DFT results

Formula; Symmetry; Functional; Result
Mg1 Rh1 Sr1; Pnma; r²SCAN; "states at the Fermi level per eV per atom of its element (Sr 4d) 0.43; states at the Fermi level per eV per atom of its element (Rh 4d) 0.36"
Pr4Pd10In21; C2/m; r²SCAN; "states at the Fermi level per eV per atom of its element (Pr 5d) 0.60; states at the Fermi level per eV per atom of its element (Pd 4d) 0.17; states at the Fermi level per eV per atom of its element (In 5s) 0.052; states at the Fermi level per eV per atom of its element (In 5p) 0.25"